At the HSE level, the point defect N_{O} (site 6 of 7) in W3MoO12 (Cm) (4.17% N-doped) shows a total magnetization of the cell of 1 μ_B and a maximum site-projected spin moment of 0.570 μ_B.
According to GGA-PBE, GaInSb2 (P3m1) has a bulk modulus B of 41 GPa.
At the PET-OMat-S (machine-learned potential) level, the (100) surface of W4BO (I-4m2) (8.7 Å film) shows a surface energy σ of 1.61 J m-2.
At the PBE0@PBE level, a 2D sheet of In3Ga5Se8 (Cm) (1L) shows an E_vac − E_CBM of 3.43 eV.
At the GGA-PBE level, Cs2LiCl3 (P21/m) shows a lattice parameter along the a axis of 4.289 Å, a cell parameter along the b axis of 7.877 Å and a unit cell dimension c of 11.90 Å.
At the HSEsol level, the (010) surface of brookite TiO2 (Pbca) (13.9 Å film) shows a computed lowest direct band-gap energy E_dir of 3.659 eV. Measurements on bulk TiO2 (brookite, Pbca) find a band gap of 3.0 eV.
According to rev-vdW-DF2, a 2D sheet of CdPbO2 (P4mm) (1L) has an average nearest-neighbour interatomic distance of 2.248 Å, a vertical distance between the top and bottom atoms of 1.750 Å and a lattice parameter along the a axis of 4.215 Å.
According to GGA-PBE, a neutral Ge-on-Ir antisite in IrPd2NiGe2 (P-4m2) (24-atom cell) has an average displacement of first-nearest-neighbor atoms away from the defect site of 0.046 Å and a maximum atomic displacement in the host lattice of 0.235 Å.